Simulation summary

GW (G0W0 from r2SCAN) predicts that HfZnN₂ [#156] (uniaxial strain ∥ [0001]: +4.5%) has a calculated bandgap energy of 3.01 eV.

vdW-DF2 predicts that HfZrW2V4Ge4 [I4mm] has a density of states N(E) averaged over approximately EF ± 0.4 eV of 0.619 states/eV per atom.

MACE-MPA-0 (machine-learned potential) gives FeLa₂LiO₆ [#148] (remark: not the ground state) an average volume per atom of 11.9 Å3/atom.

HSE06 gives RuNbSi [#129] a lowest ω_opt(Γ) (< 0 if imaginary) of 142.4 cm-1.

r²SCAN predicts that AgNaF₂ [#11] (uniaxial strain ∥ [100]: +1%) has an average volume per atom of 13.4 Å3/atom.

LDA gives AlIn₂ScN₄ [#65] (uniaxial strain ∥ [001]: -3%) a calculated direct gap Eg,dir of 1.020 eV.

SevenNet-0 (machine-learned potential) predicts that BaZnCO3F2 [P63/m] has a formation enthalpy of -2.38 eV per atom.

r2SCAN+D3(BJ) predicts that BiAlSe [#11] (remark: without LO-TO splitting) has an ω_max(Γ) of 393 cm-1.

OFR2 predicts that GaCuNi₂ [#123] (remark: doubtful) has a ⟨vF⟩ of 3.790 10⁵ m/s.

PET-OMat-S+D3(BJ) (machine-learned potential) predicts that AuS2Br [C2221] has a GH of 8.22 GPa, an E_VRH of 21.40 GPa and a Poisson's ratio from the Hill-averaged bulk and shear moduli of 0.302.

r²SCAN gives CrCuO₂ [#63] (at 1.5 GPa) a calculated bandgap energy of 1.93 eV. When CrCuO2 (R-3m) at ambient pressure is measured, the band gap is 3.2 eV.

GGA-PBEsol gives Pt₃Ni₂Co₄ [#12] a formation enthalpy of 0.01 eV per atom.

SCAN0 gives NaScBi2O6 [R3] (-1.5% biaxial strain in the (0001) plane) a calculated direct gap Eg,dir of 2.824 eV.

HSE06 gives W₂TiCN₂ [#38] a density of states N(E) averaged over approximately EF ± 0.2 eV of 0.027 states/eV per atom.

r²SCAN predicts that ZnNiLa₂ [#38] ((001)-plane biaxial strain: -1.5%) has a largest Ni–ligand distance in the first coordination shell of 3.139 Å and an out-of-plane strain normal to (001) of 2.025 %.

r²SCAN predicts that V₅Ge [#65] (at 15 GPa) has a unit-cell parameter a of 4.045 Å, a lattice parameter b of 12.06 Å, a lattice parameter c of 3.064 Å, a calculated density of 7.276 g cm⁻³, a nearest-neighbor distance averaged over all atoms of 2.499 Å and a minimum distance from Ge to its nearest neighbors of 2.537 Å.

LDA predicts that Cd₅S₄Te [#156] (with the lattice vectors of Hg₅S₄Te) has a calculated bandgap energy of 0.00 eV. When CdS0.8Te0.2 (alloy) is measured, the optical gap is 2.0 eV (film, direct allowed transition, Tauc plot).

PET-OMat-S (machine-learned potential) predicts that Co₅NiTi [#123] has a C44 of 72.72 GPa and a Poisson's ratio from the Hill-averaged bulk and shear moduli of 0.380.

SevenNet-0+D3(BJ) (machine-learned potential) gives LiRb₂Cs₃Sb₂ [#166] a GH of 4.68 GPa, an E_VRH of 12.05 GPa, a C11 of 18.81 GPa, a C12 of 9.62 GPa, a C13 of 2.50 GPa and a C33 of 18.78 GPa.

GGA-PBEsol gives Zn₇CaO₈ [#156] an average volume per atom of 12.3 Å3/atom.

r2SCAN+rVV10+SOC predicts that Nb₈TeS₃ [#107] has a formation enthalpy of -0.70 eV per atom.

HSE06 gives Ni2Zn2Ge [P-3m1] a calculated bandgap energy of 0.00 eV.

r²SCAN gives HfCuAl2 [C2/m] a unit-cell parameter a of 5.666 Å, a lattice parameter b of 5.660 Å, a lattice parameter c of 3.950 Å, a calculated density of 7.760 g cm⁻³, a nearest-neighbor distance averaged over all atoms of 2.812 Å and an average distance between Hf and its 12 nearest neighbours of 2.819 Å.

GGA-PBEsol gives InHg₂AgSeS₃ [#8] a formation enthalpy of -0.29 eV per atom.

r2SCAN+D3(BJ) predicts that Hf₂TeSeS₈ [#2] has a directionally averaged hole effective mass (harmonic mean) of 0.326 m_0 and a maximum zone-centre vibrational frequency of the computational cell of 333.6 cm-1.

r²SCAN predicts that eta-Ti₃N₂ (at 4.5 GPa) has a unit-cell parameter a of 2.976 Å, a lattice parameter c of 21.37 Å, a calculated density of 5.214 g cm⁻³, a nearest-neighbor distance averaged over all atoms of 2.080 Å and a mean first-shell distance at the Ti site of 2.093 Å.

r²SCAN predicts that ZnIn6SnN8 [P-42m] (remark: without LO-TO splitting) has an ω_max(Γ) of 632 cm-1.

HISS predicts that Cu₂SrSiS₄ [#121] has a C13 of 53.19 GPa, a C33 of 54.60 GPa, a C44 of 32.18 GPa, a Poisson's ratio from the Hill-averaged bulk and shear moduli of 0.334, an aggregate compressional wave velocity VP of 4.888 km/s and a shear sound speed (polycrystalline) of 2.442 km/s.

GGA-PBEsol predicts that Zn₇CdS₄Se₄ [#156] has a bulk modulus B of 68 GPa.

HSE06 gives NbS [#187] ((10-10)-plane biaxial strain: +2%) a calculated bandgap energy of 0.00 eV.

HSE06 gives Heusler MgInPd₂ (remark: doubtful: it includes the strain energy of another functional's geometry) a formation enthalpy of -0.85 eV per atom.

HSE06 gives HfZr2Cu [P4/mmm] an average volume per atom of 20.3 Å3/atom.